Computed values

When a free-standing (001) film of 8 cation layers cut from tetragonal (P42/nmc) Hf0.5Zr0.5O2 (indexed on a 3.6 × 3.6 × 5.2 Å cell, Hf and Zr in alternate planes, with 2 H2O taken up on each face per 26 Å² cell) is calculated with PBEsol on r2SCAN+rVV10 geometries (remark: not checked against measurements; it may have no barrier to the lower form; only metastable), the energy with respect to the bulk monoclinic (P21/c) phase and isolated H2O at 0 K is 82.9 meV per cation.